| Compound | Case | Method | Ge-Si bond length of the newly formed bond in the product [Å] | Ge-H bond length of the newly formed bond in the product [Å] |
|---|---|---|---|---|
| hydrogen-passivated silicon (001) 2×1 surface having SB steps without rebonded edge atoms | reaction Ge2H6(g) + H* → GeH3* + GeH4(g) (exchange with a surface group; the molecule's Ge atom gives one of its own H atoms to the leaving group, and takes the surface's) at a surface Si atom at a step's edge, surface supercell of 4.73 nm² | r²SCAN+rVV10 | 2.39 | 1.53 |